First-principles data

When CdInGaSe₂Te₂ [C2] (at p = 1 GPa) is calculated with HISS, the calculated E_gap is 2.13 eV.
When AlInWO₆ [P312] (biaxially strained by +2% in the (101̄0) plane, cell otherwise fixed) is calculated with PBE0, the calculated E_gap is 4.29 eV.
When Ba₄P₂IBr [P2/m] is calculated with mTASK, the calculated E_gap is 2.83 eV.
When Sr₂MnSnO₆ [I4/m] (-1.2% biaxial strain parallel to (001)) is calculated with DFT-PBEsol, the calculated E_gap is 0.85 eV.